## bare Ir(111) surface, surface Ir atom (bonded to 9 Ir, and to C and Co of the adsorbate; 0.3 Å above the adsorbate-free surface's top heavy atom; one of 2 alike) beside reacted dicobalt hexacarbonyl tert-butylacetylene (split into C10H9Co2O4 (on Ir), 2 × CO (on Ir) and H (on Ir)), at a coverage of 0.63/nm²
RPBE ΔSCF on r²SCAN+rVV10 geometries results
remark: its lab check passed, but had no case like this; other products may be lower
Ir 4f7/2 core-level binding energy (CLBE, Fermi-level reference, aligned to one measured peak): 61.02 eV
Ir 4f7/2 core-level shift with respect to the substrate line: 0.21 eV

## (101) surface of α-cristobalite SiO2 with a single-silanol density of 4.9 nm⁻², Ir atom (in a molecule with no bond to the surface; bonded to 9 C) of intact adsorbed (1,5-cyclooctadiene)(ethylcyclopentadienyl)iridium, at a coverage of 0.61/nm²
PBEsol ΔSCF on r²SCAN+rVV10 geometries results
remark: its lab check passed, but had no case like this; its calibration, in a metal, may not carry over; less sure for a transition metal in a compound
Ir 4f7/2 binding energy (referenced to the vacuum level of the adsorbate-free surface, calibrated to one measured line): 66.67 eV